Calculated properties

Calculations on the nitrogen-tantalum pair (N_{O}–Ta_{Hf}) in m-hafnium(IV) oxide (at the O site with 4 Hf neighbors (average distance 2.20 Å), spin moment 0 μB in the 0 charge state and 1 μB in the -1 charge state) with HISS (remark: the host also self-traps holes; such values missed their lab check) yield a PL band width W(0 K) for hole capture by the -1 state of 0.56 eV.
Calculations on an In atom (neighbours O at 2.03, 2.10 and 2.14 Å; H at 1.74 Å; nearest metal Zn at 3.25 Å; 1.74 Å from the defect) at an O vacancy holding one H (charge -1; as H on metal; the missing O was bonded to 3 In; nearest metals In at 1.8 Å, In at 2.1 Å, In at 2.7 Å, In at 3.5 Å and In at 3.6 Å) in non-crystalline In-Zn oxide of metal composition In:Zn = 2:1 with r2SCAN ΔSCF (remark: not checked against measurements; a learned potential made the glass; it may ionize in a larger cell; metals trap two of the electrons, and in HSE06 such forms are almost never as stable as charge +1; without the cell's charged background, about 0.2 eV higher per unit of positive charge) yield an In 3d core-level binding energy shift relative to the In average in the defect-free film of -0.11 eV.
Calculations on one impact of a neutral 25 eV Ar atom on (110) face of silicon with one hydrogen atom bonded to each outermost atom (incident at 0° to the surface normal, trajectory 1.30 Å from H (height 1.2 Å above the top) and 1.31 Å from a top-level Si, 0 K slab) with PBEsol on r2SCAN geometries (remark: not checked against measurements; one trajectory, not a mean) yield an E(relaxed slab) + E(departed species at rest) − E(initial slab) − E(free projectile) of 3.31 eV.
With LAK on r2SCAN geometries, we obtain for an O atom (bonded to 3 In and 1 Ga at 2.13 to 2.16 Å) in amorphous In-Ga-Zn oxide (In:Ga:Zn = 2:3:1) (defect-free, quenched sample 6) (remark: such values missed their lab check; a learned potential made the glass) a ¹⁷O QCC (C_Q) of 2.13 MHz.
With rev-vdW-DF2, we obtain for the band of the antisymmetric deformation of CH3 bonded to Si (6 modes per cell) at the reacting site before the step O-SiMe3* + SiH2(NEt2)2 → O-SiH2(NEt2)* + SiMe3(NEt2) (earlier: SiMe3(NMe2) binds at O-H and loses NMe2 as HNMe2) on alpha-cristobalite SiO2 (101) surface carrying 4.9 × 10¹⁴ single silanols/cm² (simulation cell of 1.6 nm²) (remark: such values missed their lab check in r2SCAN+rVV10) an intensity-weighted centroid of the harmonic frequencies of 1414 1/cm.
With r²SCAN, we obtain for an excess sulfur atom in a-Ta2N (in one cell, at the most stable site, with nearby atoms Ta 2.38, Ta 2.39, Ta 2.41, Ta 2.47, Ta 2.53, Ta 2.62, Ta 2.93 Å away) (remark: a most stable site has a host atom moved to another place, and a lower one may have been missed; a learned potential made the glass) a S Bader charge of -1.49 e, a rough estimate of the partial volume of sulfur of 10.5 Å³ and a largest displacement of any host atom (here N) of 2.84 Å.
Calculations on Nb on Zr's site next to Y on Zr's site in monoclinic ZrO2 [P21/c] (in its lowest form at each charge) with HSE06 (remark: not checked against measurements) yield a relaxation volume for q = +1, E_F at the VBM of 3.0 Å³ and a trace of the relaxation volume tensor for q = +1, E_F at the CBM of 2.4 Å³.
Calculations on Rh(Pt) Σ11 (113)/[1-10] symmetric tilt grain boundary, fcc Rh host with Pt at the boundary (ground-state solute position, one solute per 0.84 nm² of boundary) with r²SCAN yield a shortest Pt-Rh distance from the solute of 2.71 Å, a Bader charge of the Pt solute of -0.33 e and a Voronoi cell volume of the Pt solute of 14.8 Å³.
Calculations on the surface reaction CH4(a) → CH3(a) + H(a) on Ir(211) at a pre-existing CH3 coverage of 8.2 nm⁻² (A = 1.09 nm²) with optB88-vdW//rev-vdW-DF2 (remark: not checked against measurements) yield a ΔE_rxn (species adsorbed separately) of 0.86 eV.
Calculations on Os_{i} migration in Ta4N3 [I4/mmm] (vacancy-ordered rock-salt structure) with r²SCAN (remark: not checked against measurements; the ideal crystal is unstable in this method) yield an E_m in the (001) plane of 2.87 eV, an upper bound on the migration barrier for three-dimensional diffusion of 3.42 eV and a solution energy at the highest saddle point, relative to bulk Os of 9.99 eV.
Calculations on an Al atom (bonded to 4 O at 1.78 to 1.86 Å; 1.7 Å from the defect's centre; 3.0 Å into the amorphous Al2O3 from the interface) at an O vacancy (charge +2; 1.9 Å into the amorphous Al2O3 from the interface) in a stack of amorphous Al2O3 on β-Ga2O3(-201) with r2SCAN ΔSCF on HSE06 geometries (remark: atoms' shifts narrowly missed their lab check; one small model of the interface; the glass has partly ordered; the frozen core made Al's shifts 12% off in test molecules) yield a ΔBE (Al 2p, same atom, with defect minus without) of 1.04 eV.
With rev-vdW-DF2, we obtain for an ordered monolayer of the phosphonic acid C4H11O3P (R-PO(OH)2 → RPO3H* + ½ H2, R = butyl) on bare Pt(111) (5 molecules per nm², 1 per cell) (remark: includes a rearrangement of the surface) a total number of gauche linkages in the tails of 0 per cell, an average number of bonds anchoring the adsorbate to the surface of 2 per molecule and an average O–Pt bond length (molecule–surface) of 2.17 Å.